{"formula": "EuC2", "sg": "C2/c", "xc": "DFT (r2SCAN)", "largest local spin moment inside an integration sphere [μ_B]": 6.58}